First-principles data

beta-NiNb2O6 was studied in r2SCAN+U, where its density equals 5.51 g/cm³ and its energy above competing phases equals 23 meV/atom.
Ca2PdV2O8 [P-1, No. 2] was studied in hybrid DFT (HSE06), where its strongest infrared line in HSE06 equals 693 cm⁻¹, its strength of the strongest infrared line in HSE06 equals 3575 km/mol per formula unit, its strength per volume of all the infrared lines in HSE06 equals 62.17 km/mol per Å³, its share of the strongest infrared line in the strength of all, in HSE06 equals 32 % and its highest vibration at Γ, without the longitudinal shift, in HSE06 equals 949 cm⁻¹.